Task: estimate the r²SCAN+rVV10 result for cubic C(100) grown on Cu2CdSnS4(001).
Answer: work per unit area to separate the interface into two free surfaces 1.26 J/m2 and minimum atom–atom distance between film and substrate 1.92 angstrom

Q: What does r²SCAN+rVV10 give for RbO(011) grown on V2MoO8(010), lattice match 3?
A: The work per unit area to separate the interface into two free surfaces is 0.984 J/m2, the minimum atom–atom distance between film and substrate is 2.70 angstrom and the interface dipole potential step ΔV is -4.50 eV.

Task: estimate the r²SCAN+rVV10 result for P63/mmc Ti2AlC(0001) on P42/nmc HfO2(101), fit 2 (remark: this method failed a lab check: work of separation).
Answer: work per unit area to separate the interface into two free surfaces 2.49 J/m2

Task: estimate the r2SCAN result for indium arsenide (InAs).
Answer: magnetic moment 0.00 Bohr magnetons per atom

Task: estimate the r²SCAN+rVV10 result for Rh(111)/1L arsenene (remark: the sheet didn't stay whole).
Answer: unrelaxed work of adhesion 2.12 J/m2, interlayer distance 2.19 angstrom, work function Φ of the contact 5.22 eV and sheet-induced vacuum level shift -0.574 eV

Q: What does r²SCAN+rVV10 give for P-3m1 MgCl2(0001) on Immm Na2PtO2(001)?
A: The work per unit area to separate the interface into two free surfaces is 0.278 J/m2, the minimum atom–atom distance between film and substrate is 3.02 angstrom and the interface dipole potential step ΔV is -0.118 eV.

Q: What does r²SCAN+rVV10 give for LaOBr/BiI3 bilayer?
A: The adhesion energy is 8.87 meV/Å^2, the interlayer distance is 3.66 angstrom and the potential step due to the interface dipole is -0.0251 eV.

Task: estimate the r²SCAN+rVV10 result for hexagonal NbN(10-12) grown on BaZrO3(100), lattice match 2 (remark: this method failed a lab check: work of separation).
Answer: work per unit area to separate the interface into two free surfaces 2.78 J/m2

Task: estimate the r²SCAN+rVV10 with HSE06 band edges result for InP(110) with a Sn(100) overlayer (remark: this method failed a lab check: a barrier's change between two metals on one substrate).
Answer: barrier height ΦBn 0.443 eV and barrier height ΦBp 0.939 eV
When Sn on InP is measured, the Schottky barrier for electrons is 0.35 eV (300 K, n-type, highest reported value).

Task: estimate the r²SCAN+rVV10 result for Ru(10-10) grown on Mo2N(100).
Answer: work per unit area to separate the interface into two free surfaces 4.39 J/m2, minimum atom–atom distance between film and substrate 2.12 angstrom and contact potential difference 0.857 eV

Q: What does r²SCAN+rVV10 give for BeSe(110) grown on TmNiSb(110)?
A: The work per unit area to separate the interface into two free surfaces is 0.716 J/m2, the minimum atom–atom distance between film and substrate is 2.38 angstrom and the interface dipole potential step ΔV is 0.861 eV.

Q: What does r²SCAN+rVV10 give for K(110) grown on InP(110) (remark: this method failed a lab check: work of separation)?
A: The work per unit area to separate the interface into two free surfaces is 0.833 J/m2.

Task: estimate the r²SCAN+rVV10 result for AlO2H(100) grown on SnO2(110).
Answer: work per unit area to separate the interface into two free surfaces 0.892 J/m2, minimum atom–atom distance between film and substrate 1.51 angstrom and interface dipole potential step ΔV -1.37 eV

Q: What does r²SCAN+rVV10 with HSE06 band edges give for the Cu2ZnGeS4(110)/K2S(110) interface?
A: The VBO (Cu2ZnGeS4 relative to K2S) is 0.341 eV and the CBO (Cu2ZnGeS4 relative to K2S) is -1.35 eV.

Q: What does r²SCAN+rVV10 give for Ba(110) on TiC(110) (rock salt structure)?
A: The interfacial distance is 2.24 angstrom.

Q: What does r²SCAN+rVV10 with HSE06 band edges give for P63/mmc Ti3AlC2(0001) on Pmc21 InGaN2(100) [wurtzite (11-20)] (remark: this method failed a lab check: a barrier's change between two metals on one substrate)?
A: The barrier height ΦBn is -0.284 eV and the barrier height ΦBp is 1.88 eV.